Simulation summary

Compound & Case & Theory & Remark & Result \\
\hline
(La, Nb):HfO$_2$, antipolar orthorhombic Pbca, La/(all cations) = 6.25%, Nb/(all cations) = 6.25% & coherent with the (001) plane of the polar phase at -2% biaxial strain, in its own most stable orientation, one SQS supercell (Hf$_{28}$La$_2$Nb$_2$O$_{64}$) & r²SCAN+rVV10 & - & mean Bader net atomic charge on lanthanum 2.15 e; mean Bader net atomic charge on hafnium 2.73 e; mean Bader net atomic charge on niobium 2.88 e; mean Bader net atomic charge on oxygen -1.35 e \\
the reaction Si2Cl6* → SiCl2SiCl3* + Cl* on Si-terminated NiSi2(111) precovered with 15.6 Si per nm² & 1.15 nm² cell & optB88-vdW//rev-vdW-DF2 & the same calculation in rev-vdW-DF2 missed its lab check on clean surfaces' barriers & intrinsic activation energy of the surface step, from the adsorbed reactant 0.60 eV; saddle-point energy with respect to the gaseous reactant 0.00 eV \\
bare tetragonal SrTiO3(001), SrO-ended & ordered monolayer of the amine C10H6F17N (R-NH2 → RNH2*, R = 1H,1H,2H,2H-perfluorodecyl), 3.3 × 10¹⁴ molecules/cm², 1 per cell & rev-vdW-DF2 & - & number of gauche defects in the tails 0 per cell; average number of molecule–surface bonds 1 per molecule; N_ads–Sr_surf bond distance 2.74 Å \\
acetic acid adsorbed on amorphous Si3N4 with 4.3 F and 4.3 NH per nm² & adsorbed without dissociation, 0.86/nm² & ωB97M-V//r²SCAN+rVV10 & not checked against measurements; one small patch, and a learned potential made the glass; the surface is metastable, as it has a lower form; at best metastable, as a reacted form is lower in r2SCAN+rVV10 & adsorption energy, defined as E(adsorbate/surface) − E(surface) − E(free adsorbate) -0.80 eV \\
Mo(100) slab, initially bare, with Br surface coverage of 15.2 atoms per square nanometre & reaction HBr(g) → Br(surface) + 1/2 H2(g), 0.79 nm² surface cell & r²SCAN+rVV10 & this method missed its lab check; a rebuilt layer, which a real surface needn't reach; r2SCAN+rVV10's magnetism here may be an artefact & mean ΔE$_{rxn}$ from zero up to this coverage -1.44 eV \\
an α-In2Se3-type monolayer of In2S2Se (S-In-S-In-Se from the bottom) & the polar form is the one with its fourfold metal below, lowest form kept from a search in a 1×1 cell, on the polar form's lattice, space group Cm & r²SCAN+rVV10 & not checked against measurements; only roughly relaxed, and may have returned to the polar or another known form & energy measured from that of the polar configuration -1.00 meV per 5-atom cell; unsigned electrostatic potential step across it 1.73 V; vertical centre-to-centre distance between the highest and lowest atoms 6.46 Å \\
Si-Cl cleavage in Si(SiH$_3$)$_3$-Cl by F⁻ (halogen-etched Si cluster model, aqueous) & 4 additional explicit water molecules, 1 M etchant, associative mechanism & ωB97M-V/SMD//B3LYP-D4 & this method missed its lab check; rough, as its top isn't a saddle & Gibbs free energy barrier at 25 °C (largest rise from the reactants or any preceding minimum) 27.1 kJ mol⁻¹; log10(k$_{Eyring}$/s⁻¹) per bond at 25 °C with 1 mol/L etchant 8.0; Eyring log(k$_2$/M⁻¹ s⁻¹) per bond at 25 °C and infinite dilution 8.0 \\
Si$_3$Ge:P (host space group P-4m2, [P] = 3.8×10²⁰ cm⁻³, 1.04% of Si sites) & ordered alloy, periodic array of neutral dopants, site next to 4 Si, undoped r2SCAN lattice, site symmetry -42m, no SOC & HSE06 on r²SCAN geometries & not checked against measurements; another form is close in energy, and other methods may prefer it & number of conduction electrons per impurity atom 1 \\